Relaxed structures from a DFT study of Si on Mg's site in Mg3CdTe4 (P-43m)

They can include metastable forms and reference structures, such as a clean host or a free molecule. Learned potentials proposed many of the starting structures, and made any amorphous part.

A periodic cell (Cd6Mg17SiTe24, charge -2), relaxed in HSE06:
48
Lattice="6.4584 -6.4584 6.4584 6.4584 -6.4584 -6.4584 6.4584 12.9167 0" pbc="T T T"
Te 8.142 -4.914 -4.86
Te 11.239 -1.627 -4.805
Te 11.235 4.851 -4.819
Mg 9.7 -6.524 -3.245
Mg 12.891 -3.205 -3.195
Mg 9.674 0.066 -3.22
Mg 12.861 3.284 -3.179
Mg 9.562 6.438 -3.207
Si 6.749 -3.764 -2.644
Te 11.263 -4.817 -1.635
Te 14.525 -1.6 -1.617
Te 4.791 1.596 -1.606
Te 17.696 1.627 -1.611
Te 11.224 1.704 -1.587
Te 8.013 4.744 -1.593
Te 14.637 4.715 -1.634
Te 8.066 11.228 -1.623
Te 8.191 -1.525 -1.549
Te 10.978 7.746 -1.336
Cd 7.48 -5.536 -0.894
Mg 9.636 -3.244 0.042
Mg 16.108 -3.217 0.013
Cd 6.477 0.025 0.028
Cd 12.876 0.045 0.002
Mg 3.184 3.221 0.002
Cd 6.462 6.456 0.029
Mg 9.625 9.631 0.033
Mg 9.754 -9.647 0.113
Cd 12.778 -6.502 0.05
Mg 9.734 3.35 0.14
Te 14.502 -4.819 1.619
Te 4.864 -1.686 1.609
Te 14.498 1.653 1.645
Te 11.401 4.938 1.591
Te 11.401 -8.197 1.734
Te 11.281 -1.62 1.658
Te 8.086 1.676 1.684
Te 8.011 8.087 1.731
Te 8.177 -4.842 1.795
Mg 9.757 -6.598 3.217
Mg 12.81 3.266 3.208
Mg 9.736 6.399 3.179
Mg 6.452 -3.265 3.258
Mg 12.856 -3.272 3.252
Mg 9.662 -0.003 3.252
Te 8.053 -1.609 4.851
Te 11.254 1.621 4.865
Cd 12.912 6.453 6.422

A periodic cell (Cd6Mg17SiTe24, charge -3, net moment 1 μB), relaxed in HSE06:
48
Lattice="6.4584 -6.4584 6.4584 6.4584 -6.4584 -6.4584 6.4584 12.9167 0" pbc="T T T"
Mg 9.159 -2.824 -5.653
Te 11.308 4.742 -4.911
Te 7.86 -5.085 -4.817
Mg 9.573 -0.28 -3.419
Mg 9.584 -6.432 -3.216
Mg 12.969 3.22 -3.246
Mg 9.815 6.458 -3.244
Mg 12.891 -3.164 -3.127
Si 8.314 -2.683 -2.918
Te 4.935 -4.76 -1.796
Te 11.306 1.563 -1.777
Te 8.17 4.721 -1.776
Te 11.307 -4.885 -1.641
Te 14.589 -1.601 -1.582
Te 4.465 1.903 -1.564
Te 14.548 4.779 -1.57
Te 8.256 -0.728 -1.036
Mg 9.327 -3.252 -0.489
Cd 6.641 6.466 -0.186
Mg 3.343 -3.28 -0.141
Mg 9.659 3.052 -0.084
Cd 12.794 6.496 -0.08
Mg 16.128 -3.329 -0.009
Cd 12.808 -0.03 0.01
Mg 9.774 -9.63 0.099
Cd 12.795 -6.55 0.053
Cd 5.989 0.357 0.155
Te 8.059 -4.807 1.531
Te 11.198 -1.786 1.518
Te 5.092 4.904 1.525
Te 8.154 8.125 1.549
Te 14.501 -4.864 1.616
Te 14.572 1.552 1.59
Te 11.227 4.749 1.563
Te 4.743 -1.661 1.691
Te 11.391 -8.202 1.789
Te 8.046 1.701 1.764
Mg 9.783 -6.401 3.108
Mg 12.914 3.168 3.123
Mg 12.794 -3.32 3.236
Mg 6.499 -3.229 3.218
Mg 9.661 -0.13 3.154
Mg 9.678 6.437 3.168
Te 14.615 4.742 4.635
Te 11.282 1.572 4.739
Te 11.254 8.083 4.775
Te 8.085 -1.657 4.896
Cd 12.951 6.319 6.249

A periodic cell (Cd6Mg17SiTe24, charge +2), relaxed in DD-RSH-CAM:
48
Lattice="6.4584 -6.4584 6.4584 6.4584 -6.4584 -6.4584 6.4584 12.9167 0" pbc="T T T"
Te 11.323 -1.657 -4.804
Te 8.079 1.665 -4.778
Te 11.301 4.786 -4.779
Te 7.934 -4.702 -4.678
Mg 9.708 -0.004 -3.312
Mg 9.675 6.457 -3.311
Si 6.462 -3.231 -3.211
Mg 12.948 3.152 -3.226
Mg 9.683 -6.475 -3.134
Te 4.982 -4.697 -1.755
Te 7.941 -1.767 -1.755
Te 11.262 1.581 -1.655
Te 8.12 4.867 -1.659
Te 11.316 -4.868 -1.612
Te 14.576 -1.655 -1.646
Te 4.788 1.692 -1.606
Te 14.595 4.758 -1.605
Mg 9.689 3.225 -0.054
Cd 6.551 -6.509 0.016
Cd 13.046 -6.44 -0.006
Mg 9.707 -3.312 -0.003
Mg 3.212 -3.153 -0.003
Mg 16.149 -3.234 0.006
Cd 6.372 0.04 0.014
Cd 12.931 -0.025 -0.027
Cd 19.255 -0.029 -0.008
Mg 16.158 3.128 0.03
Mg 3.223 3.325 0.026
Cd 6.456 6.472 -0.029
Te 4.789 -1.607 1.65
Te 11.239 -1.638 1.578
Te 8.111 1.601 1.572
Te 11.265 4.852 1.571
Te 8.139 8.091 1.58
Te 8.127 -4.855 1.651
Te 14.516 1.65 1.656
Te 11.445 -8.222 1.783
Mg 6.457 -3.23 3.214
Mg 12.889 -3.159 3.229
Mg 9.703 0.01 3.203
Mg 6.512 3.184 3.223
Mg 12.863 3.266 3.222
Mg 9.677 6.443 3.205
Mg 9.694 -6.445 3.324
Te 8.064 -8.059 4.842
Te 4.82 -4.819 4.796
Te 8.101 -1.646 4.793
Te 11.264 1.644 4.814

A periodic cell (Cd6Mg17SiTe24, charge +1, net moment 1 μB), relaxed in DD-RSH-CAM:
48
Lattice="6.4584 -6.4584 6.4584 6.4584 -6.4584 -6.4584 6.4584 12.9167 0" pbc="T T T"
Te 8.03 -4.781 -4.769
Te 11.301 -1.65 -4.809
Te 8.09 1.651 -4.79
Te 11.29 4.803 -4.794
Mg 9.697 -0.01 -3.262
Mg 9.685 6.464 -3.263
Mg 9.688 -6.465 -3.187
Si 6.457 -3.233 -3.224
Mg 12.935 3.189 -3.231
Te 4.891 -4.774 -1.675
Te 8.028 -1.69 -1.681
Te 8.109 4.838 -1.652
Te 11.299 -4.843 -1.63
Te 14.578 -1.654 -1.645
Te 11.275 1.61 -1.648
Te 4.798 1.666 -1.626
Te 14.582 4.783 -1.629
Cd 6.516 -6.486 0.005
Cd 12.984 -6.453 -0.004
Mg 9.696 -3.27 -0.008
Mg 3.22 -3.195 -0.005
Mg 16.15 -3.236 0.011
Cd 6.411 0.019 0.005
Cd 12.934 -0.018 -0.021
Cd 19.319 -0.015 -0.005
Mg 9.69 3.224 -0.032
Mg 16.155 3.178 0.021
Mg 3.225 3.274 0.02
Cd 6.453 6.462 -0.019
Te 8.114 -4.832 1.646
Te 4.804 -1.63 1.644
Te 11.257 -1.639 1.603
Te 8.107 1.619 1.605
Te 14.536 1.642 1.649
Te 11.272 4.834 1.601
Te 8.119 8.09 1.608
Te 11.347 -8.139 1.691
Mg 6.459 -3.231 3.223
Mg 12.898 -3.194 3.227
Mg 9.696 0.002 3.213
Mg 6.489 3.207 3.225
Mg 12.889 3.244 3.223
Mg 9.685 6.45 3.215
Mg 9.69 -6.453 3.272
Te 8.081 -8.082 4.825
Te 4.82 -4.818 4.806
Te 8.104 -1.648 4.803
Te 11.267 1.641 4.814

A periodic cell (Cd6Mg17SiTe24), relaxed in DD-RSH-CAM:
48
Lattice="6.4584 -6.4584 6.4584 6.4584 -6.4584 -6.4584 6.4584 12.9167 0" pbc="T T T"
Te 8.126 -4.86 -4.88
Te 11.28 -1.643 -4.825
Te 8.111 1.631 -4.834
Te 11.288 4.819 -4.828
Mg 9.71 -6.471 -3.253
Si 6.478 -3.262 -3.231
Mg 9.7 0.002 -3.235
Mg 12.911 3.228 -3.229
Mg 9.681 6.44 -3.236
Te 8.114 -8.104 -1.662
Te 11.282 -4.824 -1.654
Te 4.838 1.624 -1.667
Te 8.126 -1.616 -1.616
Te 14.572 -1.647 -1.647
Te 11.281 1.643 -1.638
Te 8.098 4.8 -1.641
Te 11.25 8.051 -1.61
Cd 6.485 -6.481 -0.002
Cd 12.939 -6.46 -0.026
Mg 9.705 -3.237 -0.001
Mg 16.165 -3.233 -0.007
Cd 6.458 0.009 0.01
Cd 12.924 -0.011 -0.021
Mg 3.26 3.221 -0.024
Mg 9.691 3.225 0.003
Mg 16.148 3.209 -0.023
Cd 6.465 6.452 -0.009
Mg 9.681 9.673 0.012
Te 11.292 -8.109 1.596
Te 8.117 -4.832 1.633
Te 4.839 -1.664 1.632
Te 11.291 -1.643 1.633
Te 8.101 1.643 1.648
Te 14.567 1.625 1.623
Te 11.29 4.809 1.637
Te 8.089 8.091 1.648
Mg 9.709 -6.479 3.21
Mg 6.476 -3.251 3.224
Mg 12.933 -3.236 3.21
Mg 9.692 -0.009 3.216
Mg 6.461 3.234 3.229
Mg 12.92 3.201 3.208
Mg 9.697 6.451 3.216
Te 8.113 -1.654 4.805
Te 11.283 1.626 4.81
Te 14.581 4.781 4.783
Te 11.291 8.079 4.806
Cd 12.934 6.413 6.41

A periodic cell (Cd6Mg17SiTe24, charge -1, net moment 1 μB), relaxed in DD-RSH-CAM:
48
Lattice="6.4584 -6.4584 6.4584 6.4584 -6.4584 -6.4584 6.4584 12.9167 0" pbc="T T T"
Te 8.049 -5.012 -4.881
Te 11.326 -1.6 -4.822
Te 11.281 4.771 -4.791
Si 7.368 -2.449 -3.97
Mg 9.516 -0.128 -3.307
Mg 9.629 -6.519 -3.201
Mg 12.914 -3.18 -3.204
Mg 6.426 3.245 -3.185
Mg 12.936 3.187 -3.2
Mg 9.801 6.509 -3.145
Te 4.988 -4.709 -1.778
Te 11.179 -4.746 -1.692
Te 11.22 1.574 -1.708
Te 8.158 11.179 -1.681
Te 14.571 -1.632 -1.607
Te 4.719 1.766 -1.552
Te 8.133 4.821 -1.649
Te 14.562 4.754 -1.562
Te 8.029 -1.508 -1.43
Cd 12.813 -6.383 -0.063
Mg 3.35 -3.347 -0.072
Cd 12.836 6.51 -0.081
Mg 9.746 -9.743 0.048
Mg 16.139 -3.252 0.035
Mg 9.622 -3.216 0.045
Cd 12.876 0.015 -0.024
Mg 9.706 3.197 -0.025
Cd 6.514 6.467 -0.015
Cd 6.311 0.137 0.113
Mg 3.037 3.346 0.183
Te 11.331 -8.075 1.647
Te 14.469 -4.797 1.623
Te 14.581 1.569 1.639
Te 11.294 4.795 1.618
Te 8.138 8.097 1.633
Te 8.101 -4.888 1.657
Te 4.786 -1.672 1.672
Te 11.269 -1.632 1.65
Te 8.096 1.689 1.685
Mg 6.48 -3.251 3.215
Mg 9.677 0.004 3.239
Mg 12.94 3.189 3.184
Mg 9.698 6.427 3.212
Mg 9.742 -6.449 3.289
Te 8.036 -1.587 4.812
Te 11.288 1.638 4.826
Te 11.302 8.053 4.811
Cd 12.902 6.294 6.369

A periodic cell (Cd6Mg17SiTe24, charge -2), relaxed in DD-RSH-CAM:
48
Lattice="6.4584 -6.4584 6.4584 6.4584 -6.4584 -6.4584 6.4584 12.9167 0" pbc="T T T"
Te 8.149 -4.91 -4.854
Te 11.237 -1.63 -4.802
Te 11.23 4.847 -4.815
Mg 9.703 -6.525 -3.248
Mg 12.889 -3.206 -3.195
Mg 9.675 0.066 -3.221
Mg 12.86 3.283 -3.179
Mg 9.561 6.436 -3.207
Si 6.753 -3.762 -2.644
Te 11.257 -4.813 -1.638
Te 14.529 -1.606 -1.622
Te 8.2 -1.528 -1.553
Te 4.788 1.601 -1.609
Te 17.693 1.63 -1.614
Te 11.22 1.707 -1.591
Te 8.015 4.739 -1.597
Te 14.644 4.708 -1.642
Te 8.07 11.225 -1.625
Te 10.971 7.75 -1.34
Cd 7.468 -5.55 -0.88
Cd 12.782 -6.501 0.049
Mg 9.639 -3.24 0.043
Mg 16.109 -3.217 0.012
Cd 6.478 0.024 0.026
Cd 12.876 0.045 0
Mg 3.185 3.221 0.003
Cd 6.463 6.457 0.028
Mg 9.624 9.631 0.034
Mg 9.752 -9.65 0.111
Mg 9.734 3.35 0.136
Te 14.506 -4.814 1.622
Te 4.861 -1.691 1.612
Te 14.502 1.654 1.649
Te 11.396 4.934 1.595
Te 11.388 -8.194 1.731
Te 11.28 -1.622 1.664
Te 8.089 1.681 1.686
Te 8.014 8.091 1.735
Te 8.184 -4.834 1.8
Mg 9.755 -6.596 3.219
Mg 12.812 3.267 3.209
Mg 9.735 6.402 3.18
Mg 6.451 -3.266 3.258
Mg 12.856 -3.272 3.253
Mg 9.662 -0.002 3.252
Te 8.057 -1.614 4.846
Te 11.25 1.626 4.86
Cd 12.913 6.454 6.425

A periodic cell (Cd6Mg17SiTe24, charge -3, net moment 1 μB), relaxed in DD-RSH-CAM:
48
Lattice="6.4584 -6.4584 6.4584 6.4584 -6.4584 -6.4584 6.4584 12.9167 0" pbc="T T T"
Mg 9.16 -2.824 -5.654
Te 11.305 4.739 -4.907
Te 7.875 -5.087 -4.819
Mg 9.572 -0.278 -3.417
Mg 9.588 -6.437 -3.214
Mg 12.969 3.219 -3.246
Mg 9.812 6.457 -3.246
Mg 12.895 -3.167 -3.129
Si 8.305 -2.681 -2.917
Te 4.921 -4.763 -1.793
Te 11.303 1.569 -1.778
Te 8.171 4.718 -1.777
Te 11.305 -4.88 -1.646
Te 14.592 -1.605 -1.585
Te 4.47 1.9 -1.572
Te 14.552 4.773 -1.574
Te 8.263 -0.729 -1.037
Mg 9.327 -3.25 -0.488
Cd 6.639 6.466 -0.185
Mg 3.341 -3.278 -0.139
Mg 9.658 3.053 -0.084
Cd 12.798 6.495 -0.08
Mg 16.128 -3.328 -0.009
Cd 12.809 -0.03 0.009
Mg 9.771 -9.633 0.098
Cd 12.796 -6.547 0.052
Cd 5.994 0.356 0.157
Te 8.062 -4.802 1.534
Te 11.197 -1.787 1.524
Te 5.09 4.9 1.531
Te 14.506 -4.86 1.618
Te 14.574 1.556 1.594
Te 11.224 4.747 1.567
Te 8.157 8.127 1.553
Te 4.741 -1.666 1.693
Te 11.378 -8.199 1.784
Te 8.052 1.703 1.765
Mg 9.779 -6.402 3.108
Mg 12.914 3.168 3.124
Mg 12.796 -3.318 3.234
Mg 6.499 -3.229 3.218
Mg 9.659 -0.129 3.155
Mg 9.677 6.437 3.168
Te 14.616 4.739 4.634
Te 11.278 1.576 4.736
Te 11.249 8.087 4.77
Te 8.087 -1.659 4.894
Cd 12.949 6.32 6.25

A periodic cell (Cd6Mg17SiTe24, charge -1, atomic moments summing to 0.4 μB), relaxed in r2SCAN+rVV10:
48
Lattice="6.4584 -6.4584 6.4584 6.4584 -6.4584 -6.4584 6.4584 12.9167 0" pbc="T T T"
Te 8.056 -4.864 -5.02
Te 11.304 4.81 -4.852
Te 11.242 -1.638 -4.812
Mg 9.736 6.49 -3.265
Mg 12.915 -3.193 -3.202
Mg 9.644 0.028 -3.227
Mg 12.943 3.232 -3.229
Mg 9.5 -6.267 -3.113
Si 7.364 -3.988 -2.442
Te 4.799 1.669 -1.678
Te 17.703 1.658 -1.657
Te 8.111 4.852 -1.672
Te 4.842 -4.828 -1.6
Te 11.337 -4.806 -1.615
Te 14.554 -1.603 -1.619
Te 11.289 1.644 -1.646
Te 14.534 4.798 -1.589
Te 8.03 -1.433 -1.521
Mg 9.522 -3.307 -0.134
Mg 3.197 3.265 -0.062
Mg 3.276 -3.166 0.009
Mg 16.143 -3.243 -0.015
Cd 12.867 -0.025 0.027
Mg 9.674 3.234 -0.026
Cd 6.45 6.437 0.004
Cd 12.884 6.423 0.045
Mg 9.777 -9.591 0.068
Cd 12.812 -6.545 0.086
Cd 6.305 0.101 0.127
Te 14.532 -4.818 1.606
Te 11.214 -1.701 1.579
Te 14.573 1.621 1.585
Te 8.104 8.107 1.595
Te 8.064 -4.849 1.672
Te 8.088 1.689 1.654
Te 11.248 4.772 1.683
Te 11.435 -8.249 1.782
Te 4.72 -1.557 1.756
Mg 9.785 -6.517 3.109
Mg 6.443 -3.2 3.22
Mg 12.911 -3.208 3.197
Mg 9.691 -0.017 3.18
Mg 12.948 3.173 3.208
Mg 9.671 6.479 3.221
Te 8.14 -8.127 4.739
Te 8.062 -1.576 4.801
Te 11.284 1.609 4.806
Cd 12.891 6.383 6.306
